Mg4HfPt5 in P4/mmm | DFT (r2SCAN) | permittivity at 633 nm (ε1) -12 | permittivity at 633 nm (ε2) 11
W2Co3Si Laves phase | DFT (r2SCAN) | permittivity at 633 nm (ε1) 3.4 | permittivity at 633 nm (ε2) 26
Mg8Zn3Ga2 in Cmmm | DFT (r2SCAN) | permittivity at 633 nm (ε1) -7.5 | permittivity at 633 nm (ε2) 28
La2MgRh3P4 in P-4m2 | DFT (r2SCAN) | permittivity at 633 nm (ε1) 2.5 | permittivity at 633 nm (ε2) 11